Task: estimate the r²SCAN result for a neutral Ga monovacancy (VGa) in GaSi3C3N [Pm, no. 6] (32-atom simulation cell, with respect to the elemental phases).
Answer: E_form 5.77 eV

Task: estimate the PET-OMAD-S (machine-learned potential) result for Y2PtSi [P21/m].
Answer: average volume per atom 21.7 Å³ per atom

Task: estimate the v2-sregTM result for Rh3Co2Al5 [P2/m].
Answer: computed band-gap energy 0.00 eV

Task: estimate the BEEF-vdW result for the (100) surface of Zr2Ni2In [Cmmm] (7.8 Å film).
Answer: electronic DOS in a window of about ±0.2 eV centered on the Fermi energy 0.953 states/eV per atom

Task: estimate the HSE06 result for the (110) facet of Nb5IrRh4 [P4/mmm, no. 123] (4.0 Å thin film).
Answer: computed band-gap energy 0.00 eV

Q: What does HSE03 give for a neutral Pd-on-Se antisite (next to 3 Pd) in Pd2SnTe3Se3 [Cm] (27-atom cell) (remark: doubtful)?
A: The electronic DOS in a window of about ±0.4 eV centered on the Fermi energy is 0.369 states/eV per atom.

Q: What does BLYP+D3(BJ) give for MgGe2O5 [C2/c]?
A: The computed band-gap energy is 2.37 eV.

Q: What does vdW-DF2 give for As incorporated on the Se sublattice (AsSe) in BaYAgS2Se [Cmcm, no. 63] (1 in every 6 substituted) (remark: doubtful: it includes the strain energy of another functional's geometry)?
A: The ΔE_sub is 2.14 eV.